DFT results

Within PBE+D3(BJ), a sheet of CaCl$_{2}$ (two monolayers in the same orientation, chlorine above chlorine) is found to have an interlayer binding energy E$_{b}$ of the two sheets of 0.107 J m⁻².
Within PBE+D3(BJ), a sheet of TlGaSeTe (two layers, turned 180°, Te over Ga) is found to have an interlayer binding energy E$_{b}$ of the two sheets of 0.319 J m⁻².
Within PBE+D3(BJ), a sheet of In$_{2}$SeS (bilayer, parallel stacking, S above a hollow site) is found to have an interlayer binding energy E$_{b}$ of the two sheets of 0.296 J m⁻².
A sheet of InGaTe$_{2}$ (bilayer, 180° twist, Te on top of Te) was studied in PBEsol+D3, where its interlayer binding energy E$_{b}$ of the two sheets equals 0.191 J m⁻².
A sheet of Tl$_{2}$O (bilayer, 180° twist, Tl above subsurface Tl) was studied in MACE-MPA-0 (machine-learned potential), where its interlayer binding energy E$_{b}$ of the two sheets equals 0.053 J m⁻².
Within PBE+D3(BJ), a sheet of InGaSSe (2L, θ = 180°, Se atop In) is found to have an interlayer binding energy E$_{b}$ of the two sheets of 0.287 J m⁻².
Within DFT (LDA), a sheet of HfSSe (parallel bilayer, S-on-Se stacking) is found to have an interlayer binding energy E$_{b}$ of the two sheets of 0.100 J m⁻².
Within rev-vdW-DF2, a sheet of MoSeTe (2L, θ = 180°, Te atop Se) is found to have an interlayer binding energy E$_{b}$ of the two sheets of 0.231 J m⁻².